DFT results

Within r2SCAN+U, orthorhombic CuNiMnO4 in Imma is found to have a μ_Cu of -0.54 μ_B, a μ_Ni of 1.56 μ_B and a μ_Mn of 2.75 μ_B.
Within r2SCAN+rVV10, monoclinic Au2Bi3 in P2_1/m is found to have a small-sphere absorption in water over the 400–700 nm range of 14 μm²/μm³ and a small-sphere absorption in water over the 700–1350 nm range of 2.9 μm²/μm³.
monoclinic Ti2CuGe2 in C2/m was studied in DFT-r2SCAN, where its volume equals 15.1 Å³/atom.
SrY2Ag in P4mm was studied in DFT-r2SCAN, where its shortest Y–Ag bond length equals 3.06 Å, its shortest Sr–Ag bond length equals 3.45 Å and its closest Y–Y contact distance equals 3.56 Å.
monoclinic Mg2Zn3Al2 in C2/m was studied in DFT-r2SCAN, where its width of the photon-energy range with hyperbolic dispersion equals 0.00 eV and its interband ε2 averaged over 800–2500 nm equals 66.
monoclinic ZnIn4Ga5 in C2 was studied in DFT-r2SCAN, where its real part of the dielectric constant at a wavelength of 633 nm equals -43 and its optical dielectric constant (imaginary part, 633 nm) equals 25.
Within r2SCAN+rVV10, monoclinic Co3RhTe8 in C2/m is found to have an unscreened plasma energy of the conduction electrons of 4.10 eV, a lowest principal unscreened plasma frequency of 3.09 eV, an energy of the lowest plasmon mode of 18.96 eV, a solar absorptance at zero transmittance of 44 %, a daylight transmission at 10 nm thickness of 22 % and a width of the photon-energy range with hyperbolic dispersion of 0.00 eV.
monoclinic Na2TaCl6 in P2_1/c was studied in r2SCAN+rVV10, where its modulus of the Ta atomic spin moment with SO coupling equals 0.53 μ_B and its total ms (with SOC) equals 0.97 μB per formula unit.
tetragonal HgGaAlSe4 in I-4 was studied in r2SCAN+rVV10, where its computed smallest same-k valence-to-conduction gap with SOC equals 1.45 eV.
Within DFT-r2SCAN, monoclinic MnPtZn4 in P2_1/m is found to have a closest Zn–Zn contact distance of 2.46 Å and a shortest Mn–Pt bond length of 2.66 Å.
In12Ga4Ir2O15 in Pnn2 was studied in DFT-r2SCAN, where its valence-band separation Ev1 − Ev2 equals 0.00 eV.
tetragonal Mg4NbRh5 in P4/mmm was studied in DFT-r2SCAN, where its E_form equals -0.52 eV/atom.
Within DFT-r2SCAN, orthorhombic Ti2Ni3Rh3 in Pmmm is found to have a volume of 12.8 Å³/atom.
trigonal Y2Au6In in P-3m1 was studied in DFT-r2SCAN, where its E_form equals -0.63 eV/atom.
Within DFT-r2SCAN, monoclinic Ba3AuSn3 in C2/m is found to have an orbital-resolved DOS at EF for Ba 5d (eV⁻¹ per Ba atom) of 0.37, an orbital-resolved DOS at EF for Au 5d (eV⁻¹ per Au atom) of 0.091, an orbital-resolved DOS at EF for Sn 5s (eV⁻¹ per Sn atom) of 0.009 and an orbital-resolved DOS at EF for Sn 5p (eV⁻¹ per Sn atom) of 0.47.
Within DFT-r2SCAN, orthorhombic FrKHfO3 in Cmcm is found to have a zz component of the Hf electric-field-gradient tensor in its principal axis system of -16.8 ×10²¹ V/m², an electric field gradient asymmetry η at the hafnium nucleus of 0.76, an unsigned quadrupole coupling constant (QCC) of Hf of 1370 MHz and a highest NQR transition frequency for Hf of 275 MHz.